First-principles data

Crystal; Case; Functional; Remark; Activation energy for reaction out of the adsorbed state from the Arrhenius equation at 400 °C [eV]; Base-10 logarithm of the Arrhenius A factor for reaction from the adsorbed precursor state in s⁻¹ at 400 °C; Base-10 logarithm of the unimolecular rate constant from the adsorbed state in s⁻¹ at 400 °C; Common logarithm of the rate coefficient for the reverse process (per second) at 400 °C; log10 of the reaction probability per surface collision at 400 °C
amorphous SiO2 with 4.1 OH/nm²; "reaction O-H* + MoCl5 → O-MoCl4* + HCl at a full inhibitor layer of acetic acid (bound by AcOH + OH* → C2H3O2* + H2O; 3.4 per nm²), less one molecule per cell,, 1.45 nm² supercell, gas pressure 10 Pa"; transition-state theory on r2SCAN+rVV10; "not checked against measurements; one patch of a glass that a learned potential made; the slab has a lower form; with estimated vibrations"; 1.33; 13.2; 3.2; 6.8; -6.0